First-principles data

crystal, space group, method, remark, result
YAl3N4, Cm, DFT-r2SCAN, or more, highest hole effective mass in any crystal direction 50 m0
α-lithium boron nitride, -, r2SCAN+rVV10, or more, highest hole effective mass in any crystal direction 50 m0
In2S3, I41/amd, DFT-r2SCAN, or more, highest hole effective mass in any crystal direction 50 m0
trigonal In4Sc2O9, "P-3c1, No. 165", DFT-r2SCAN, -, highest hole effective mass in any crystal direction 2.27 m0; splitting between the top two valence bands at the VBM 0.22 eV; minimum splitting between the top two valence bands near the VBM 0.00 eV; depth of the highest opposite-spin valence state below the valence band maximum 0.00 eV
tetragonal Ga2GeTe, "I-42d, No. 122", DFT-r2SCAN, -, highest hole effective mass in any crystal direction 0.37 m0; splitting between the top two valence bands at the VBM 0.00 eV; minimum splitting between the top two valence bands near the VBM 0.00 eV; depth of the highest opposite-spin valence state below the valence band maximum 0.00 eV
orthorhombic Cd4TeSe3, "Pmm2, No. 25", r2SCAN+rVV10, -, highest hole effective mass in any crystal direction 44.94 m0; splitting between the top two valence bands at the VBM 0.16 eV; minimum splitting between the top two valence bands near the VBM 0.08 eV; depth of the highest opposite-spin valence state below the valence band maximum 0.00 eV
rhombohedral HgMg4S5, "R3m, No. 160", "a calculation of effective masses (r2SCAN on HSE06's structure, without spin-orbit coupling)", or more, highest hole effective mass in any crystal direction 50 m0
neodymium orthoferrite perovskite, -, r2SCAN+U, -, highest hole effective mass in any crystal direction 2.01 m0; splitting between the top two valence bands at the VBM 0.02 eV; minimum splitting between the top two valence bands near the VBM 0.00 eV; depth of the highest opposite-spin valence state below the valence band maximum 0.00 eV